r²SCAN+U+rVV10 run on MnSnVO6 [P21/c] finished: largest atom-resolved magnetic moment = 3.32 μB, μ0M = 0.49 T, magnetic energy difference ΔE = E_other − EFM (lowest-energy other order) = 2 meV per magnetic atom